Simulation summary

With r2SCAN with HSE06 band edges, we obtain for a Fe dopant on a Si site in sinoite (disilicon dinitride oxide) (in the growth that favours it most, with chemical potentials relative to the elements of 0 eV for Fe and -1.69 eV for Si) (remark: an unsure finite-size correction; not checked against measurements) a defect formation energy ΔH_D,q (q = -2, E_F = E_V) of 10.53 eV, a defect formation energy ΔH_D,q (q = -3, E_F = E_V) of 17.47 eV and a defect formation energy ΔH_D,q (q = -4, E_F = E_V) of 24.43 eV. With r2SCAN+rVV10 with HSE06 band edges, we obtain for a Ca dopant on a Mo site in 2H-molybdenum disulfide (in the growth that favours it most, with chemical potentials relative to the elements of -4.95 eV for Ca and -2.97 eV for Mo) (remark: not checked against measurements) a defect formation energy ΔH_D,q (q = 0, E_F = E_V) of 4.89 eV, a defect formation energy ΔH_D,q (q = -1, E_F = E_V) of 5.16 eV, a defect formation energy ΔH_D,q (q = -2, E_F = E_V) of 5.94 eV and a defect formation energy E^f for a mid-gap Fermi level of 4.42 eV. Calculations on a Be dopant on an Y site in cubic yttrium oxide (on the 8a site with 6 O neighbours at a mean 2.28 Å, in the growth that favours it most, with chemical potentials relative to the elements of -4.85 eV for Be and -8.04 eV for Y) with r2SCAN with HSE06 band edges + a polaron self-interaction correction (remark: not checked against measurements) yield a defect formation energy ΔH_D,q (q = 0, E_F = E_V) of 3.60 eV. With HSE06, we obtain for interstitial As in rutile GeO2 [P42/mnm] (with the pure elements as reservoirs) (remark: a lower state may be missing; the guest may have taken a host atom's site; an unsure finite-size correction; not checked against measurements) a defect formation energy ΔH_D,q (q = +5, E_F = E_V) of -4.65 eV.